crystal	space group	case	theory	result
MoW2GeSi5	I4mm	interstitial hydrogen (H_i)	r2SCAN	net spin moment change of the simulation cell after inserting one hydrogen atom 0.00 μB
SnCaRb2O4	Pbcm	-	r2SCAN+rVV10	density ρ 5.21 g/cc; energy relative to competing phases 8 meV per atom; energy of cohesion 4.50 eV per atom